Computed values

At the rev-vdW-DF2//r²SCAN+rVV10 level, S-covered Cu(100) at a coverage of 3.9 S atoms/nm², starting from the clean surface (1.01 nm² cell) (remark: r2SCAN+rVV10 missed its lab check on level shifts) shows a work function of 5.36 eV and a change in work function from the unmodified surface of 0.60 eV.
According to DFT-r2SCAN, a freestanding (11-20) thin film (t = 0.64 nm) of Al3Ir in P63/mmc, #194 (3 atomic layers) (remark: this method missed its lab check on elements' work functions) has a work function of 4.68 eV.